orthorhombic Al1 Ca2 Sn3 Zn4 (space group C222, #21) / DFT (r2SCAN) / mean interatomic distance between tin and its 8 nearest neighbouring atoms 2.941 Å